Simulation summary

With r2SCAN+rVV10, we obtain for the band of the symmetric Ru-C stretch of CH bonded to two C and Ru (one mode per cell) at the reacting site before the step O-Ru(C5H5)* + H2O + H2O → O-Ru(OH)* + CpH + H2O (earlier: RuCp2 binds at O-H and loses Cp as CpH) on α-cristobalite SiO₂(101) surface with 4.9 single silanol groups per nm² (A_cell = 1.6 nm²) (remark: not checked against measurements; less sure, as it couples to atoms that were held) an infrared band strength per cell for out-of-plane polarisation of 9.1 km/mol. Calculations on the band of the Si-Si stretch of SiH3 bonded to Si (mixed with the Si-Si stretch of SiH2 bonded to two Si; motion of the slab's own bonds; one mode per cell) at the reacting site before the step Si2H5* → SiH* + SiH4(g) (at two bonded surface atoms (Si-Si2H5 and Si-H)) on H/Si(110) (H-capped everywhere but the reacting site) (A_cell = 1.3 nm²) with rev-vdW-DF2 (remark: not checked against measurements; less sure, as it couples to atoms that were held) yield an infrared band strength per cell for out-of-plane polarisation of 0.2 km/mol.